Computed values

TiBr4 adsorbed on bare Ru(0001) slab (1.01 nm² cell) was studied in r²SCAN+rVV10 (remark: the adsorbed molecule has a nearly broken bond), where its minimum Ti(molecule)–Ru(surface) distance equals 2.38 angstrom, its minimum Br(molecule)–Ru(surface) distance equals 2.62 angstrom, its adsorption-induced elongation of the molecule's longest-stretched Ti-Br bond equals 23 % and its Bader charge of the adsorbate equals -0.46 e.